Simulation summary

near-interface H interstitial in Si3N4/Si(111), 1.3 Å into the amorphous Si3N4 from interface 2, bonded to 1 N at charge +1, bonded to 1 N at charge -1; HISS (remark: one site in one model; its rebonding leaves an atom further out short of a bond; the H stays a proton, with its electrons on the stack's own atoms; not converged with the cell's size; the same calculation in HSE06 missed its lab check); effective correlation energy U (charge 0): 0.16 eV
P on Si's site near the interface of SiO2 on Si(001) (model 3), 1.5 Å into the amorphous SiO2 from interface 2, at a site bonded to 4 O; hybrid DFT (HSE06) (remark: one site in one model; includes a wider rearrangement of the stack; not converged with the cell's size; this method missed its lab check); effective correlation energy U (charge 0): -0.11 eV
Si vacancy near the interface of nitrided SiO2 on Si0.75Ge0.25(110) strained to Si, 8.5 Å into the Si0.75Ge0.25 from interface 1, at a site bonded to 3 Ge + 1 Si; hybrid DFT (HSE06) (remark: one site in one model; this method missed its lab check); effective correlation energy U (charge +1): 0.11 eV; effective correlation energy U (charge 0): 0.65 eV; effective correlation energy U (charge -1): 0.28 eV; effective correlation energy U (charge -2): 0.34 eV
vacant oxygen site near the boundary between amorphous SiO2 and the (-201) face of β-phase Ga2O3, 1.2 Å into the β-Ga2O3 from interface 2, at a site bonded to 3 Ga + 1 Si; hybrid DFT (HSE06) (remark: one site in one model; not converged with the cell's size; this method missed its lab check); effective correlation energy U (charge +1): -1.04 eV
Ga on Si's site near the interface of amorphous SiO2 on amorphous InGaZnO4, 0.3 Å into the amorphous SiO2 from interface 2, at a site bonded to 4 O; hybrid DFT (HSE06) (remark: one site in one model; involves a charge at which the stack's own anions bond to each other; this method missed its lab check); effective correlation energy U (charge 0): 0.36 eV
single As vacancy near where Al2O3 meets the In-terminated (001) face of InAs, 2.0 Å into the InAs from interface 1, the upper cation-terminated (001) face of InAs against Al2O3, at a site bonded to 4 In; HISS (remark: one site in one model; a nearby site is lower; a lower state of another sort isn't counted; includes a wider rearrangement of the stack; the defect moves or rebonds away from this site; not converged with the cell's size; a charge may be bound only by the small cell; the same calculation in HSE06 missed its lab check); effective correlation energy U (charge +1): 1.21 eV; effective correlation energy U (charge 0): 0.06 eV
Cu_i point defect near the interface of a-Al2O3 on a-InGaZnO4, 1.2 Å into the amorphous InGaZnO4 from interface 1, bonded to 4 O at charge +3, bonded to 3 O at charge +1; DFT (r2SCAN) (remark: one site in one model; not converged with the cell's size); effective correlation energy U (charge +2): 1.38 eV
germanium vacancy (V_Ge) in the vicinity of the Ge(001)-GeO2 interface, 5.1 Å into the Ge from interface 1, at a site bonded to 4 Ge; hybrid DFT (HSE06) (remark: one site in one model; a nearby site is lower; a lower state of another sort isn't counted; not converged with the cell's size; this method missed its lab check); effective correlation energy U (charge -3): 0.21 eV